Calculated properties

* IrRhZn4Si2, (11-20) film, about 8 Å thick, with Co for the outermost Ir: HSE work function φ 4.9 eV